With DFT (r2SCAN), we obtain for NiPrTeO6 in C2 (remark: 4f moments left out) a largest atomic moment of 1.62 μB, a magnetisation of 0.00 T and a lead of parallel spins over the best other order of -2 meV per magnetic atom. Calculations on Mn3Sb in I4/mmm with DFT-PBE yield a largest atomic moment of 3.05 μB, a magnetisation of 0.22 T, a size of the spin polarisation at Fermi level of 19 % and a lead of parallel spins over the best other order of -127 meV per magnetic atom.